{"compound": "trigonal barium bismuth zirconium oxide Ba3Bi2ZrO9", "space_group": "P3c1", "method": "HSE06", "calculated band gap E_g [eV]": 1.48}
{"compound": "triclinic As2BaS2Te2", "space_group": "P-1", "method": "r2SCANh", "calculated band gap E_g [eV]": 0.71}